Simulation summary

Crystal & Space group & Theory & Remark & Formation energy referenced to the Fm3̄m phases of BaO and CdO [meV/atom] \\
\hline
BaCd3O4 & Pm-3m & MACE-MPA-0 (machine-learned potential) & doubtful: the cell and its end members may not have kept one structure & 168.1 \\
Ba₃CdO₄ & Pm3̄m & MACE-MPA-0 (machine-learned potential) & doubtful: the cell and its end members may not have kept one structure & 95.90 \\